Simulation summary

Compound; Theory; Remark; Result
KSmS₂(101̄4) [R3̄m] covered by YSi₂(103) [I4₁/amd]; r2SCAN+rVV10; this method failed a lab check: work of separation; ideal work of separation 0.546 J/m^2
W(110)/YAlO₃(001) (orthorhombic perovskite structure) interface; r2SCAN+rVV10; this method failed a lab check: a work of adhesion's change between two substrates; "ideal work of separation 1.95 J/m^2; min(W_sep, 2γ_metal) 1.95 J/m^2; Young's contact angle 120 °"
AlAs(100) [F4̄3m] covered by LiCl(100) [Fm3̄m]; r2SCAN+rVV10; -; "ideal work of separation 0.362 J/m^2; d_min (film–substrate) 2.34 Å; interface dipole Δ -2.38 eV"
GaAs(111)B [F4̄3m] covered by V₂GaC(0001) [P6₃/mmc]; r2SCAN+rVV10; this method failed a lab check: work of separation; ideal work of separation 3.46 J/m^2
InP(110) [F4̄3m] covered by CdS(110) [F4̄3m]; r2SCAN+rVV10; -; "ideal work of separation 1.39 J/m^2; d_min (film–substrate) 2.52 Å; interface dipole Δ 0.196 eV"
InN(101̄0) [P6₃mc] covered by Au(100) [Fm3̄m], fit 2; r2SCAN+rVV10; this method failed a lab check: work of separation; ideal work of separation 1.90 J/m^2
P63/mmc Cd(0001) on Fm-3m Be2C(111), fit 2; r2SCAN+rVV10; this method failed a lab check: work of separation; ideal work of separation 0.733 J/m^2
Ti₂AlC(0001) [P6₃/mmc] covered by TaC(100) [Fm3̄m]; r2SCAN+rVV10; -; "ideal work of separation 3.96 J/m^2; d_min (film–substrate) 2.22 Å; V_CPD -1.18 eV"